DFT results

formula & system & functional & remark & electronic adsorption energy ΔE$_{ads}$, exothermic negative [eV] \\
\hline
N$_{2}$H$_{4}$ adsorbed on the hydroxylated α-Al$_{2}$O$_{3}$ (0001) surface (15.3 bridging OH nm⁻²) & molecular adsorption, coverage 0.73 nm⁻² & r2SCAN+rVV10 & not checked against measurements & -0.68 \\
MeSH adsorbed on diamond(100)-(2×1), with one H on each dimer atom & molecular adsorption, coverage 0.99 nm⁻² & HSE06-D3//r2SCAN+rVV10 & not checked against measurements & -0.26 \\
3-hexyne adsorbed on hydroxylated monoclinic HfO2(-111), with 2.3 terminal OH and 2.3 bridging OH per nm² & molecular adsorption, coverage 0.76 nm⁻² & ωB97M-V//r2SCAN+rVV10 & not checked against measurements & -1.00 \\
aniline adsorbed on bare Si(100), with buckled dimers (p(2×2)) & molecular adsorption, coverage 0.85 nm⁻² & rev-vdW-DF2//r2SCAN+rVV10 & the same calculation in r2SCAN+rVV10 missed its lab check & -1.86 \\